First-principles data

With TASK, we obtain for interstitial H near the interface of Al2O3 on As-terminated In0.5Ga0.5As(001) (9.2 Å into the In0.5Ga0.5As from interface 1, the upper As-terminated (001) face of In0.5Ga0.5As against Al2O3, bonded to 1 As + 1 In at charge +1, bonded to 1 Ga at charge -1) (remark: one site in one model; a metastable level in HSE06; its depth differs with its charge; the same calculation in HSE06 missed its lab check) a transition level above valence band of In0.5Ga0.5As (0/-1) of 0.20 eV.